Calculated properties

| compound | space group | system | theory | remark | highest optical phonon frequency at Γ [cm⁻¹] |
|---|---|---|---|---|---|
| ScRhNiCu | F-43m | - | HISS | without LO-TO splitting | 232 |
| IrRhPt$_{10}$ | No. 139 | biaxially strained by +3% in the (001) plane | PET-OMAD-S (machine-learned potential) | without LO-TO splitting | 208 |
| Co$_{3}$Zn | No. 123 | - | HSE06 | without LO-TO splitting | 279 |
| AgCuZn$_{2}$ | No. 194 | - | PET-MAD-S 1.6 (machine-learned potential) | without LO-TO splitting | 197 |
| TiFe$_{4}$Au | No. 216 | - | MACE-MPA-0 (machine-learned potential) | without LO-TO splitting | 229 |
| Ta6NiPt3 | Amm2 | - | PBEsol | without LO-TO splitting | 184 |
| MgIn$_{2}$Te$_{4}$ | No. 121 | - | r2SCAN | without LO-TO splitting | 250 |
| Ga$_{3}$AlNAs$_{3}$ | No. 156 | - | HSE06 | without LO-TO splitting | 598 |
| KRhTe$_{2}$ | No. 166 | - | r2SCAN | without LO-TO splitting | 194 |
| CsPbInCl$_{6}$ | No. 149 | -0.8% [11$\bar{2}$0] uniaxial strain | MACE-MPA-0 (machine-learned potential) | without LO-TO splitting | 253 |
| WRu3Al2 | P4/mmm | -1% biaxial strain in the (100) plane | r2SCAN | without LO-TO splitting | 379 |
| TaNbAs4 | Cm | +3% uniaxial strain along [001] | GAM | without LO-TO splitting | 264 |